With r²SCAN+rVV10+SOC, we obtain for the neutral phosphorus vacancy (V(P)) in SrMoNiP2 [No. 119] (25-atom simulation cell, with respect to the elemental phases) (remark: doubtful: it includes the strain energy of another functional's geometry) a ΔEf of 4.0 eV. Calculations on Mg substituting for Al in Ta3AlC2 [P63/mmc] (1 in 8) with DFT-r2SCAN yield an electronic DOS in a window of about ±0.4 eV centered on the Fermi energy of 0.233 states/eV per atom. With DFT-HSE06, we obtain for TlFeSe2 [No. 12] (remark: not the ground state; doubtful) an electronic DOS in a window of about ±0.2 eV centered on the Fermi energy of 0.314 states/eV per atom. Calculations on In substituting for Al in LaPd2Al3 [P6/mmm] (5.56% In) with DFT-r2SCAN yield a cell length a of 5.510 Å, a unit-cell parameter c of 4.271 Å, a doped-site bond distance d_avg, averaged over the 8 nearest neighbours of 2.799 Å and a volume change per atom of 1.038 %. With DFT-HSE06, we obtain for antimony incorporated on the lead sublattice (Sb(Pb)) in PbCd3SSe3 [No. 25] (site fraction 1/4) (remark: doubtful: it includes the strain energy of another functional's geometry) a ΔE_sub of 1.4 eV. Calculations on YbAl2Ge2 (0001) [No. 164] (film 6.7 angstroms in thickness) with DFT-r2SCAN yield an average nearest-neighbor distance ⟨dNN⟩ of 2.578 Å and a minimum distance between any two atoms of 2.446 Å. With DFT-HSE06, we obtain for the (10-10) surface of NaYTl2Cl6 [R-3] (8.7 Å film) an average nearest-neighbor distance ⟨dNN⟩ of 2.680 Å, a vertical distance between the film's topmost and bottommost nuclei of 8.991 Å and a minimum distance between any two atoms of 2.484 Å. With rev-vdW-DF2, we obtain for CsCl-type LiTl an electronic DOS in a window of about ±0.2 eV centered on the Fermi energy of 0.343 states/eV per atom and an average electron speed at the Fermi level of 13.09 10⁵ m/s. Calculations on neutral antisite silver on the zinc sublattice (Ag(Zn)) (14-fold site) in Rh2AgZn3 [No. 65] (24-atom simulation cell, with respect to the elemental phases) with DFT-PBEsol yield a ΔEf of 1.2 eV. Calculations on carbon incorporated on the oxygen sublattice (C(O)) (site 3 of 8) in SiO2 [No. 1] (site fraction 1/32) with r²SCANh yield a computed energy gap between occupied and unoccupied states of 4.130 eV, a M_tot per cell of 2 Bohr magnetons and a highest spin magnetic moment among all atomic sites of 0.880 Bohr magnetons. With DFT-r2SCAN, we obtain for Co2PtNi9 [No. 164] a bulk modulus of 214 GPa. With rev-vdW-DF2, we obtain for MgPb4Se5 [No. 12] a conduction-band effective mass of 0.20 mₑ. With DFT-PBEsol, we obtain for SrAu2AgAl2 [P-3m1] an electronic DOS in a window of about ±0.2 eV centered on the Fermi energy of 0.378 states/eV per atom, a Voigt–Reuss–Hill shear modulus of 37.04 GPa, a VRH-averaged elastic modulus E of 95.38 GPa, an elastic constant C11 of 156.2 GPa, an elastic constant C12 of 60.07 GPa and an elastic constant C13 of 46.51 GPa. Calculations on the (10-10) surface of Ti3Ir2NiGa3 [P-62m] (12.3 Å film) with MACE-MPA-0 (machine-learned potential) yield a surface energy σ of 2.1 J/m2. Calculations on a neutral Cr-on-Al antisite in CrAl [Fd-3m] (32-atom cell) with mBJ (remark: doubtful) yield a M_tot per cell of 3 Bohr magnetons and a highest spin magnetic moment among all atomic sites of 2.199 Bohr magnetons. Calculations on Ce2Br5 [No. 11] with DFT-PBEsol yield a net magnetization of 0.4 μB/atom.